Mn substituting for Al at the Σ11 (113)[1-10] symmetric tilt grain boundary in L12 Al3Sc, most stable site, one solute atom per 1.11 nm²; r2SCAN; shortest Mn-Al distance from the solute: 2.81 Å; shortest Mn-Sc distance from the solute: 2.93 Å; Bader charge of the Mn solute: -0.32 e; Hirshfeld magnetic moment of the Mn solute: 3.78 μB; Voronoi volume of the Mn solute: 18.0 Å³